DFT results

Ag1 Pd2 Sn1 in P4/mmm by PET-OMAD-S (machine-learned potential) (remark: doubtful: the cell and its end members may not have kept one structure) -> Pd<sub>3</sub>Sn–Ag<sub>3</sub>Sn mixing energy (Pm-3m endmembers as reference) 11.81 meV per atom